Computed values

Task: estimate the r2SCAN+rVV10 result for BCl3 on a GaN(10-10) slab terminated by one OH per top Ga atom and one H per top N atom (associative (non-dissociative) adsorption at 1.01 nm⁻²) (remark: at best metastable, as a reacted form is lower in r2SCAN+rVV10; a bond of the surface opens).
Answer: shortest interfacial B-O bond, adsorbate B to substrate O 1.37 Å, shortest H-bond distance r(H···Cl), surface O-H donor 1.98 Å and largest B-Cl bond length change, adsorbed minus free molecule 0.288 Å

Q: What does r2SCAN+rVV10 give for BCl3 adsorbed on α-quartz SiO2(10-10) with 7.6 vicinal silanols per nm² (coverage 0.76 per nm², intact)?
A: The shortest interfacial B-O bond, adsorbate B to substrate O is 1.54 Å, the shortest H-bond distance r(H···Cl), surface O-H donor is 2.20 Å and the largest B-Cl bond length change, adsorbed minus free molecule is 0.113 Å.